| Compound | Space group | Method | Result |
|---|---|---|---|
| orthorhombic MgFeO2 | Pmmn, No. 59 | r2SCAN+U | theoretical E_g^dir 2.84 eV |
| orthorhombic TiSnF8 | Cmmm, No. 65 | HSE06 | theoretical E_g^dir 5.97 eV; theoretical band gap with SOC 5.95 eV |
| tetragonal Ba3Si4Se | I4/mcm, No. 140 | HSE06 | theoretical E_g^dir 1.21 eV; theoretical band gap with SOC 1.21 eV |
| cubic Mg13Co3O16 | Pm-3m, No. 221 | HSE06 | theoretical E_g^dir 4.35 eV; theoretical density 4.16 g/cm³; energy relative to competing phases 5 meV/atom |